Computed values

Sr2Ag2TeSeF2 [P4mm] by DFT (r2SCAN) -> highest polar longitudinal frequency 352 cm-1
corundum-type Tm2S3 by hybrid DFT (HSE06) -> electronic permittivity 5.37, refractive index 2.32, birefringence 0.011, reflectance below the gap 0.158, electronic polarisability 17.1 Å³ per formula unit
Ge4SeS3 [No. 2], p-type transport by HSE06+SOC -> highest power factor over relaxation time (with a coefficient of at least 100 microvolt per K, 300 K) 11 ×10¹⁰ W/(m K² s)
BiTa7O19 [P-6c2] by DFT (r2SCAN) (remark: signs depend on the cell's orientation) -> ions' part of the Pockels coefficient (r22) -0.65 pm/V
BaSr2Te3 [P-3m1], at 600 K by r2SCAN+rVV10 -> frequency below which heat is carried (50%) 53 cm-1, frequency below which heat is carried (90%) 88 cm-1
HgCd3Te4 [No. 115] by r2SCAN and r2SCAN+rVV10 (remark: signs depend on the cell's orientation) -> electrons' part of the Pockels coefficient (r51) 7.30 pm/V, electrons' part of the Pockels coefficient (r13) 7.14 pm/V
BaTaF7 [Pa-3] by DFT (r2SCAN) -> static dielectric constant 10.0
CaC2O4 [No. 53], conduction-band electrons by r2SCAN+SOC -> Seebeck coefficient at 300 K (doping 1e+18 per cm³) -732 μV/K, Seebeck coefficient at 300 K (doping 1e+19 per cm³) -534 μV/K, Seebeck coefficient at 300 K (doping 1e+20 per cm³) -337 μV/K, Seebeck coefficient at 300 K (doping 1e+21 per cm³) -148 μV/K
Sc2Mo3O12 [No. 60] by DFT (r2SCAN) -> strongest Raman line 999 cm-1, strongest Raman line percent of area 17, strongest Raman line efficiency 180 ×10⁻⁹ per cm per sr, total Raman efficiency 1000 ×10⁻⁹ per cm per sr, mean electronic permittivity 3.18
PrCrGe3 [No. 194] by DFT (r2SCAN) -> highest mode slope 7.1 cm-1/GPa, highest mode Gruneisen parameter 2.02, least Gruneisen parameter of modes from 50 cm-1 1.0, bulk modulus 80 GPa
Sc2PtAuGe2 [No. 156] by DFT (r2SCAN) -> electron phonon coupling lambda 0.29, three lowest branches share of lambda 33 %, superconducting temperature 0.00 K, superconducting temperature anisotropic 0.00 K, Sommerfeld coefficient with phonon enhancement 5.2 mJ/(K² mol of formula units), states of both spins at Fermi level 0.28 per eV per atom
Ba3MnS5 [No. 140], absolute temperature 300 K by r2SCAN+rVV10 -> median free path (heat carriers) 14 nm, median speed (heat carriers) 2.1 km/s, median lifetime (heat carriers) 6.0 ps
NaBaBO3 [No. 12], conduction-band electrons by HSE06+SOC -> Seebeck coefficient at 600 K (doping 1e+18 per cm³) -515 μV/K, Seebeck coefficient at 600 K (doping 1e+19 per cm³) -318 μV/K, Seebeck coefficient at 600 K (doping 1e+20 per cm³) -140 μV/K
NaFeO2 [P41212] by hybrid DFT (HSE06) -> electronic permittivity 3.45, refractive index 1.86, birefringence 0.046, reflectance below the gap 0.090, electronic polarisability 5.96 Å³ per formula unit
Al4SnS7 [No. 7] by DFT (r2SCAN) -> highest phonon frequency 527 cm-1, highest longitudinal phonon frequency at gamma 527 cm-1, mean phonon frequency 264 cm-1, Debye temperature of the mean phonon frequency 507 K, widest phonon gap 22 cm-1, zero point energy 49.2 meV/atom
chalcopyrite CdSiAs2 by DFT (r2SCAN) -> electron Frohlich coupling 0.102, electron polaron binding 2.8 meV, electron polaron mass 0.079 m_e, hole Frohlich coupling 0.175, hole polaron binding 4.7 meV, mean longitudinal polar phonon 27 meV